Calculated properties

When the reactant complex of the gas-phase ligand exchange ScCp2Cl + Al(CH3)3 → Sc(CH3)CpCl + Al(CH3)2Cp (singlet spin state) is calculated with ωB97X-D3(BJ), the distance between the Al and C atoms that become bonded in the reaction is 3.73 Å and the Mayer bond index of the Al-C bond that the reaction creates is 0.00.